In8PAs3Sb4 [Pm], neutral As-on-In antisite (site 8 of 8), 32-atom cell, from the pure elements | LDA (remark: doubtful: it includes the strain energy of another functional's geometry) | defect formation enthalpy ΔH_f: 1.50 eV
La₂ZnGe [Fm3̄m, #225], neutral La-site vacancy (V_La), 32-atom simulation cell, with respect to the elemental phases | r2SCAN | defect formation enthalpy ΔH_f: 1.64 eV
Ti₅Ge₂Si [Fmmm, #69], neutral Ti-site vacancy (V_Ti) (14-fold site), 32-atom simulation cell, with respect to the elemental phases | MACE-MPA-0 (machine-learned potential) | defect formation enthalpy ΔH_f: 2.02 eV
Y2AuZn5 [P21/m], neutral Y-on-Au antisite, 32-atom cell, from the pure elements | r2SCAN+SOC (remark: doubtful: it includes the strain energy of another functional's geometry) | defect formation enthalpy ΔH_f: 2.88 eV
ordered Ta₁.₇₅Nb₀.₂₅N [P3m1, #156], neutral Ta interstitial (Taᵢ), 48-atom simulation cell, with respect to the elemental phases | r2SCAN | defect formation enthalpy ΔH_f: 9.20 eV
ordered Hg₀.₅Zn₀.₅Te [P1, #1], neutral Te-site vacancy (V_Te) (site 1 of 6), 24-atom simulation cell, with respect to the elemental phases | HSE06 | defect formation enthalpy ΔH_f: 1.93 eV
BaRh2B2 [I4/mmm], neutral Ba vacancy, 25-atom cell, from the pure elements | HSE06 (remark: doubtful: it includes the strain energy of another functional's geometry) | defect formation enthalpy ΔH_f: 2.65 eV
cadmium(II) sulfide (CdS) [P1, #1], neutral Cd-site vacancy (V_Cd) (site 6 of 6), cadmium-rich, 36 atoms/cell | BLYP (remark: doubtful: it includes the strain energy of another functional's geometry) | defect formation enthalpy ΔH_f: 3.32 eV
Li3SrNb4O12 [Im-3], neutral O vacancy, 40-atom cell, from the pure elements | PBEsol | defect formation enthalpy ΔH_f: 6.17 eV
FePtNi2 [I4/mmm], neutral Fe-on-Ni antisite, 32-atom cell, from the pure elements | HSE06 (remark: doubtful: it includes the strain energy of another functional's geometry) | defect formation enthalpy ΔH_f: -0.12 eV
KInO2 [R-3m], neutral K interstitial, 28-atom cell, from the pure elements | SevenNet-l3i5 (machine-learned potential) | defect formation enthalpy ΔH_f: 3.57 eV
Ba3Sr3Ca8 [P-1], neutral Ca vacancy (next to 4 Ba, 6 Ca and 2 Sr), 28-atom cell, from the pure elements | r2SCAN | defect formation enthalpy ΔH_f: 1.09 eV
TiTaCo₂Al₄ [P4mm, #99], neutral Ti-on-Ta antisite defect (Ti_Ta), 32-atom simulation cell, with respect to the elemental phases | r2SCAN | defect formation enthalpy ΔH_f: -0.46 eV
YPdBC [P4/nmm, #129], neutral Pd-on-Y antisite defect (Pd_Y), 32-atom simulation cell, with respect to the elemental phases | r2SCAN+rVV10 | defect formation enthalpy ΔH_f: 5.12 eV
In₂GaP₃ [Pmm2, #25], neutral Ga-site vacancy (V_Ga), 24-atom simulation cell, with respect to the elemental phases | PBEsol (remark: doubtful) | defect formation enthalpy ΔH_f: 4.18 eV
Ca₂Rh₃Zn [R3̄m, #166], neutral Zn-site vacancy (V_Zn), 24-atom simulation cell, with respect to the elemental phases | HSE06 (remark: doubtful: it includes the strain energy of another functional's geometry) | defect formation enthalpy ΔH_f: 2.44 eV
Ti2RhNiSb2 [R3m], neutral Ni vacancy, 24-atom cell, from the pure elements | optB88-vdW (remark: doubtful: it includes the strain energy of another functional's geometry) | defect formation enthalpy ΔH_f: 0.79 eV
V2Ru3In [P4/mmm], neutral Ru vacancy (4-fold site), 24-atom cell, from the pure elements | MACE-MPA-0 (machine-learned potential) | defect formation enthalpy ΔH_f: 1.43 eV
Mn₆N [C2/m, #12], neutral H interstitial defect (Hᵢ), manganese-rich, 28 atoms/cell | HSE06 (remark: doubtful: it includes the strain energy of another functional's geometry) | defect formation enthalpy ΔH_f: 0.35 eV
Bi₅SbTe₉ [P3m1, #156], neutral Te-site vacancy (V_Te) (site 5 of 9), 45-atom simulation cell, with respect to the elemental phases | rVV10 | defect formation enthalpy ΔH_f: 1.81 eV
chromium(III) iodide (CrI₃) [P3̄1m, #162], neutral H interstitial defect (Hᵢ), chromium-rich, 24 atoms/cell | LDA (remark: doubtful: it includes the strain energy of another functional's geometry) | defect formation enthalpy ΔH_f: 0.99 eV
Y₄SiSeS₂ [P2/m, #10], neutral S-site vacancy (V_S) (site 2 of 2), 32-atom simulation cell, with respect to the elemental phases | r2SCAN+SOC (remark: doubtful: it includes the strain energy of another functional's geometry) | defect formation enthalpy ΔH_f: 4.76 eV
Ba4Au5Ge3 [Cm], neutral Ge vacancy (next to 3 Au and 1 Ge), 36-atom cell, from the pure elements | WC (remark: doubtful: it includes the strain energy of another functional's geometry) | defect formation enthalpy ΔH_f: 1.64 eV
Sn₂Pt₃S₃Se₇ [P3m1, #156], neutral Se-site vacancy (V_Se) (site 4 of 7), 45-atom simulation cell, with respect to the elemental phases | rVV10 | defect formation enthalpy ΔH_f: 1.85 eV
MgZn₅S₅Se [P3m1, #156], neutral Se-site vacancy (V_Se), 48-atom simulation cell, with respect to the elemental phases | optPBE-vdW | defect formation enthalpy ΔH_f: 3.20 eV
SrPd₄Bi₂ [I4/mcm, #140], neutral H interstitial defect (Hᵢ), 28-atom simulation cell, with respect to the elemental phases | r2SCAN+D3(BJ)-ATM+SOC (remark: doubtful: it includes the strain energy of another functional's geometry) | defect formation enthalpy ΔH_f: 0.42 eV
Ti₆InBi [Amm2, #38], neutral Ti-site vacancy (V_Ti) (site 3 of 4), 32-atom simulation cell, with respect to the elemental phases | HSE06 (remark: doubtful: it includes the strain energy of another functional's geometry) | defect formation enthalpy ΔH_f: 1.24 eV
LaRh₂P₂ [P3₂21, #154], neutral H interstitial defect (Hᵢ), 30-atom simulation cell, with respect to the elemental phases | PBEsol | defect formation enthalpy ΔH_f: 0.41 eV
Hf₆NbC₇ [R3̄m, #166], neutral C interstitial (Cᵢ), 42-atom simulation cell, with respect to the elemental phases | MACE-MPA-0 (machine-learned potential) | defect formation enthalpy ΔH_f: 3.91 eV
Ca₃Pt₂Ga₉ [C2/m, #12], neutral Ca-on-Pt antisite defect (Ca_Pt), 28-atom simulation cell, with respect to the elemental phases | rev-vdW-DF2 (remark: doubtful: it includes the strain energy of another functional's geometry) | defect formation enthalpy ΔH_f: 1.67 eV
AlPSSe₃ [P1, #1], neutral S-site vacancy (V_S), 36-atom simulation cell, with respect to the elemental phases | PET-OMat-S+D3(BJ) (machine-learned potential) | defect formation enthalpy ΔH_f: 1.82 eV
AgFeS₂O₈ [C2/m, #12], neutral O interstitial (Oᵢ), 36-atom simulation cell, with respect to the elemental phases | HSE06 (remark: not the ground state) | defect formation enthalpy ΔH_f: 2.10 eV